| compound | space group | system | theory | remark | result |
|---|---|---|---|---|---|
| w-AlN | - | Cr atom occupying an Al lattice site, charge -1, spin 2, about C3v symmetry, nucleus: Al with 4 N at 1.83 to 1.91 Å, 3.12 Å from the atom with the most spin, mean of 6 alike | DD-PBE0 on HSE06 geometries | the isotropic part lacks core polarization | ²⁷Al Fermi contact coupling A$_{iso}$ 4.13 MHz; axial part b of the aluminum-27 hyperfine interaction (A∥ = A$_{iso}$ + 2b) 0.56 MHz |
| polar orthorhombic (Pca21) HfO2 with Ti on 12.5% of the cation sites | - | (111) film at +2% biaxial strain, one quasi-random Hf28Ti4O64 cell, uniform polarization reversal with oxygen crossing the cation planes, through Pbcm | DFT-LDA | the same calculation in r2SCAN+rVV10 missed its lab check; real films switch at far lower fields | intrinsic coercive field from the maximum slope of the switching path, forward 16.3 MV/cm; intrinsic coercive field for backward switching, from the steepest slope of the energy path 18.1 MV/cm |
| polar o-phase (Pca21) ZrO$_2$ (001) film with 5 layers of metal ions and vacuum on both sides | - | polar axis along c, clean surfaces, labeled by the as-cut polarization | r2SCAN+rVV10 | this method missed its lab check; the film left that phase as it relaxed, and what it became depends on the search | cation interlayer relaxation Δd_3,4 vs. bulk (counted from the P+ surface) 4.0 %; cation interlayer relaxation Δd_4,5 vs. bulk (counted from the P+ surface) 7.3 % |
| diamond cubic Si | Fd$\bar{3}$m, no. 227 | Sb on a lattice site paired with a native Si interstitial, total magnetic moment 1 μB for q = 0 and 0 μB for q = -1 | hybrid DFT (HSE06) | it has rearranged away from the named sites; such values missed their lab check | photoluminescence linewidth at 0 K for recombination of a conduction-band electron with the defect in charge state 0 0.06 eV; PL band width W(0 K) for hole capture by the -1 state 0.07 eV |
| Al(CH3CH(CH2)CH3)2(dmap) adsorbed on Al/Cu-terminated θ-CuAl2(101) | - | dmap: 1-dimethylamino-2-propoxide | detailed balance with unit sticking on optB88-vdW//rev-vdW-DF2 | the same calculation in rev-vdW-DF2 missed its lab check on binding energies | log10(k$_d$/s⁻¹) for desorption at 200 °C -0.5; log10(k$_d$/s⁻¹) for desorption at 300 °C 2.9; log10(k$_d$/s⁻¹) for desorption at 400 °C 5.2 |
| zinc blende GaAs | F$\bar{4}$3m, no. 216 | Pt interstitial defect, charge +1, spin 1/2, about C1 symmetry, nucleus: As with 1 Pt at 2.36 Å and 3 Ga at 2.44 to 2.75 Å, with the most spin | PBEsol on HSE06 geometries | - | ⁷⁵As NQCC 48.7 MHz; net unpaired spin inside the atomic Voronoi polyhedron 0.295 electrons |
| reaction Ti(Cp)* → Ti* + (Cp)* on Si/Ti-terminated Ti5Si3(0001) | - | - | harmonic transition-state theory on optB88-vdW//rev-vdW-DF2 | the same calculation in rev-vdW-DF2 missed its lab check on barriers | log10(k$_1$/s⁻¹), forward step, T = 200 °C -1.4; log10(k$_1$/s⁻¹), forward step, T = 300 °C 1.1; log10(k$_1$/s⁻¹), forward step, T = 400 °C 2.8 |
| 4H-SiC | P6$_3$mc, no. 186 | S atom occupying a C lattice site paired with a F interstitial defect, 4H, q = 0, Cs symmetry | HSE06 at r2SCAN's lattice | - | interatomic distance d_F–Si from the defect F, averaged over 3 adjacent Si atoms 1.921 Å |
| RhSi | Pnma, no. 62 | Mg impurity, chemical potentials bounded by the elemental phases or spontaneous vacancy formation, competing compounds not considered | PBEsol on r2SCAN geometries | the same calculation in r2SCAN missed its lab check | activation energy for Si-vacancy-mediated diffusion at equilibrium under Rh-rich conditions, referenced to the most stable site 2.32 eV; Q (V_Si mechanism, equilibrium, Si-rich, from the most stable site) 5.36 eV |
| SiH$_3$N(CH$_3$)$_2$* on Si-terminated CoSi$_2$(111) at a preadsorbed Cp coverage of 4.0 nm⁻² | - | 1.49 nm² surface supercell | r2SCAN+rVV10//rev-vdW-DF2 | the same calculation in rev-vdW-DF2 missed its lab check on clean surfaces; an adsorbed state may be short-lived; the layer has a lower arrangement that the search missed; the clean surface's cell may differ in width; it binds differently on the clean surface | ΔE$_{ads}$ relative to the clean surface (positive = weaker adsorption) 0.59 eV |
| amorphous In-Ga-O with In:Ga = 1:1 | - | In atom (neighbours O at 2.05, 2.14, 2.20 and 2.42 Å; H at 1.74 Å; nearest metal Ga at 3.24 Å; 1.74 Å from the defect) at an O vacancy with one H 2.1 Å away (charge -1; as H on metal; the missing O was bonded to 2 In and 1 Ga; the metals nearest to the vacant site are Ga at 1.6 Å, In at 2.0 Å, In at 2.2 Å, In at 3.7 Å and Ga at 3.7 Å) | r2SCAN ΔSCF | not checked against measurements; a learned potential made the glass; it may ionize in a larger cell; metals trap two of the electrons, and in HSE06 such forms are almost never as stable as charge +1; without the cell's charged background, about 0.2 eV higher per unit of positive charge | In 3d binding energy relative to the average for indium in the defect-free film -0.11 eV |
| F adatom on bare RuAl(110) | - | - | r2SCAN+rVV10 | not checked against measurements; the slab's magnetism may be an artefact | adatom adsorption energy E$_{ads}$ (gas-phase atom as zero, negative if bound) -4.596 eV |
| amorphous In-Ga oxide (In:Ga = 1:5) | - | H atom (of a hydroxyl; nearest O at 1.040 and 1.42 Å; its O has Ga at 1.87 Å (which has 5 O), In at 2.19 Å (6 O)) at interstitial H (charge +1; as a hydroxyl; nearest metals Ga at 2.3 Å, Ga at 2.5 Å, In at 2.5 Å, Ga at 2.6 Å and Ga at 3.0 Å) | HSE06 on r2SCAN geometries | such values missed their lab check, which had only other elements; a learned potential made the glass | ²H quadrupolar coupling constant (C_Q) 0.116 MHz; quadrupole asymmetry parameter η 0.09 |
| α-cristobalite SiO$_2$(101) with a surface NH$_2$ density of 4.9 nm⁻² | - | etch step (*O)SiF3 + HF(g) + H2O(g) → *OH + H2O(g) + SiF4(g) (HF breaking the last Si-O back bond, with H2O as the proton's relay; once the site has reacted with 2 HF), 1.63 nm² supercell | HSE06-D3(BJ)//r2SCAN+rVV10 with a ωB97M-V cluster correction | r2SCAN+rVV10 missed its lab check on barriers; a higher saddle may lie on the way; a lower path may exist; a proton is already shared or passed in the adsorbed state; the saddle covers only a later part of the step; the surface is metastable, as it has a lower form | energy barrier from the adsorbed reactants to the transition state 0.85 eV |
| amorphous phase of In-Ga-Zn-O with 1:3:2 cation stoichiometry | - | Ga atom (bonded to 5 O; 2.30 Å from the defect) at interstitial H (charge +1; as a hydroxyl; nearest metals Zn at 2.3 Å, Ga at 2.3 Å, Zn at 2.8 Å, Ga at 2.9 Å and Ga at 3.0 Å) | DFT (r2SCAN) | such values missed their lab check; a learned potential made the glass; includes a lasting rearrangement of the glass | ⁷¹Ga quadrupolar coupling constant C_Q -23.2 MHz; quadrupole asymmetry parameter η 0.58 |
| the reaction SiH2I2* → SiH2I* + I* on Si-terminated PtSi(011) (axes b < a < c) precovered with 15.8 Si per nm² | - | 1.58 nm² cell | harmonic transition-state theory on optB88-vdW//rev-vdW-DF2 | the same calculation in rev-vdW-DF2 missed its lab check on clean surfaces' barriers; the search may have missed a lower arrangement of the layer | log10(k$_1$/s⁻¹), forward step, T = 200 °C 9.1; log10(k$_1$/s⁻¹), forward step, T = 300 °C 9.6; log10(k$_1$/s⁻¹), forward step, T = 400 °C 10.0; log10 of the fraction of gas-phase collisions with the surface that lead to reaction at 300 °C -1.1 |
| zinc blende ZnSe | F$\bar{4}$3m, no. 216 | Fe interstitial defect, charge state +1, 3 unpaired electrons, free-carrier scattering neglected, defect concentration 1 × 10²⁰ cm⁻³ | PBEsol (partly with r2SCAN force constants) + T-matrix and Boltzmann transport | the same calculation in r2SCAN missed its lab check on dopants that give free carriers; the defect's scattering is probably a little low; leaves out scattering by the defect's spin or reorientation | loss of lattice thermal conductivity (LTC) at room temperature 33 %; defect-induced thermal resistivity at room temperature 27 m K/kW |
| amorphous phase of In-Ga-Zn-O with 4:2:3 cation stoichiometry | - | O atom (neighbours Zn at 1.96 Å (which has 4 O), In at 2.02 Å (5 O), In at 2.08 Å (5 O)), defect-free, melt-quenched sample 5, broadened by 1 eV, energy scale aligned to the experimental peak of ZnO | LAK with a full core hole on r2SCAN geometries | not checked against measurements; a learned potential made the glass | O K-edge XANES peak height (absolute cross section, peak 1 of 4) 0.74 Mb; O K-edge absorption cross section at the 2nd of 4 peaks 0.57 Mb; oxygen K-edge X-ray absorption cross section at peak 3 of 4 0.78 Mb; maximum cross-section of the 4th of 4 peaks in the O K-edge absorption spectrum 0.57 Mb |
| diamond (C) | - | B on a lattice site paired with Be on a lattice site, charge 0, spin 1/2, about Cs symmetry, nucleus: C with 4 C at 1.52 to 1.56 Å, 1.52 Å from the atom with the most spin | r2SCAN on HSE06 geometries | probably depends on the cell's size; in a test radical the isotropic part was over 25% off the all-electron value | carbon-13 contact hyperfine coupling -2.92 MHz; axial component b of the carbon-13 hyperfine tensor (A∥ = a + 2b) 2.28 MHz |
| hydroxylated bixbyite In$_2$O$_3$(111) surface with 3.4 bridging OH groups per nm² | - | surface In atom (bonded to 5 O, and to Cl of the adsorbate; 1.3 Å below the adsorbate-free surface's top heavy atom) beside reacted HfCl4 (split into Cl3Hf (on In and O) and Cl (on In)), coverage 0.56 × 10¹⁴ cm⁻² | HSE06 ΔSCF on r2SCAN+rVV10 geometries | its lab check passed, but had no case like this; its calibration, in a metal, may not carry over; other products may be lower | E$_B$(In 3d5/2) (adsorbate-free surface E$_{vac}$ = 0, calibrated to one experimental line) 448.74 eV |
| restructured form of amorphous Al$_2$O$_3$ with F | - | one impact of a neutral 35 eV Ar atom, incident along the surface normal, impact point 0.1 Å from the centre of the widest gap among the topmost atoms, path 0.39 Å from Al at 1.4 Å below the top and 1.55 Å from O at 0.9 Å below the top, substrate at 0 K | r2SCAN+rVV10 on r2SCAN geometries | not checked against measurements; one trajectory, not a mean; a learned potential made the glass | net energy change of the relaxed slab plus any departed species at rest, relative to the pristine slab and the free projectile 4.73 eV |
| (CH3)2NNH2 on Mo(110) in the presence of preadsorbed EtCp (2.3 ligands/nm²) | - | 1.75 nm² cell | optB88-vdW//rev-vdW-DF2 | the same calculation in rev-vdW-DF2 missed its lab check on clean surfaces; the clean surface's cell may differ in width | ΔE$_{ads}$ relative to the clean surface (positive = weaker adsorption) 0.80 eV |
| PH$_3$ adsorbed on the Al/Cu-terminated (001) surface of η2-CuAl, indexed with b < c < a | - | - | optB88-vdW//rev-vdW-DF2 | the same calculation in rev-vdW-DF2 missed its lab check | binding energy to the surface (negative if bound) -0.71 eV |
| clean ruthenium (0001) surface | - | ordered monolayer of the phosphonic acid C7H9O3P (R-PO(OH)2 → RPO3H* + ½ H2, R = benzyl), surface density 3.17 molecules per nm², 1 in each cell | rev-vdW-DF2 | - | average number of bonds between adsorbate and surface, N$_b$ 3 per molecule; average length of the bonds between the molecule's oxygen and surface ruthenium 2.26 Å |